{"compound": "ZrHfO4", "space_group": "Pc", "system": "pair made of a N atom occupying an O lattice site and an Y atom occupying a Hf lattice site, polar o-phase, alternating Hf/Zr (001) layers, q = 0, 3-coordinate O site, defect point group C1", "method": "RPBE at r2SCAN's lattice", "nitrogen–oxygen bond distance in the defect center [Å]": 1.539}